Calculated properties

Crystal & Symmetry & Method & Atomic volume [Å³ per atom] \\
\hline
LaSbO4 & Cmc21 & HSE & 13.6 \\